Simulation summary

Crystal  Symmetry  Case  Theory  Remark  Result
YPdGeSi  Cmcm  +0.5% biaxial strain in the (010) plane  MS0  -  DOS within ~0.2 eV of E_F 0.287 states/eV per atom
ZnAg2SiSe2Te2  C2, #5  +2% uniaxial strain along [100], other dimensions held  GGA-PBEsol  doubtful: the gap is so narrow that the bands may be inverted  m_e* 0.05 mₑ